Simulation summary

compound, symmetry, method, remark, magnetic moment [μB per atom]
monoclinic Mn₅S₈, No. 12, r2SCAN+rVV10, the magnetic order is undecided, 0.69
monoclinic FeSc, No. 12, r²SCAN, the magnetic order is undecided, 0.84
HfP2Se7, Fdd2, r2SCAN+rVV10, -, 0.00
hexagonal Cu₃S₃V, No. 194, r2SCAN+rVV10, the magnetic order is undecided, 0.00
triclinic CoGaSb₂, No. 1, r2SCAN+rVV10, the magnetic order is undecided, 0.01
hexagonal Au₂MoS₄, No. 194, r2SCAN+rVV10, -, 0.00
cubic Ce₃Pr, No. 221, r²SCAN, 4f moments left out; the magnetic order is undecided, 0.27
orthorhombic AgPt₃Ti₂, No. 25, r²SCAN, -, 0.00
tetragonal Nb₇O₉V₂, No. 123, r²SCAN, -, 0.01
Cr2WSe5, C2/m, r2SCAN+rVV10, the magnetic order is undecided, 0.74
monoclinic GeNiO₅Ti, No. 9, r2SCAN+U, -, 0.00
orthorhombic AuF₇SnSr, No. 47, r²SCAN, -, 0.00
tetragonal As₂Bi₄S₃, No. 123, r2SCAN+rVV10, -, 0.00
monoclinic AgNO₅V, No. 12, r2SCAN+U+rVV10, -, 0.00
MgV3Si2O8, Cmcm, r2SCAN+U, -, 0.00
triclinic Ni₃O₅Ti, No. 2, r2SCAN+U, -, 0.00
hexagonal Mn₄O₅Zn, No. 186, r2SCAN+U, -, 0.00
tetragonal Ga₂MgTe₄, No. 82, r2SCANh, -, 0.00
monoclinic vanadyl phosphate (VPO₅), No. 15, r²SCAN, -, 0.00
Zn2GaSbN4, Pm, r2SCAN+rVV10, -, 0.00
hexagonal AuLaSe, No. 194, r2SCAN+rVV10, -, 0.00
orthorhombic In₂MgO₅Sr, No. 63, r²SCAN, -, 0.00
monoclinic CN₄O₂Rb, No. 15, r2SCAN+rVV10, -, 0.00
trigonal Li₂NiSi₂, No. 164, GGA-PBEsol, -, 0.00